Computed values

Task: estimate the r²SCAN result for YNi2P2 (space group I4/mmm).
Answer: volume per atom 13.9 Å³ per atom

Task: estimate the GGA-PBE result for cobalt hydride (Co3H2) (space group I4/mmm).
Answer: formation energy from the elements 0.12 eV/atom